compound & case & theory & remark & transition level above valence band of amorphous In2O3 (+1/0) [eV] \\
\hline
O-vacancy defect with NH added, near the a-HfO₂/a-In₂O₃ heterointerface & distance from interface 1 into the amorphous In₂O₃: 0.6 Å & TASK & one site in one model; a metastable level in HSE06; the glass itself may hold the carrier; the same calculation in HSE06 missed its lab check & 0.04 \\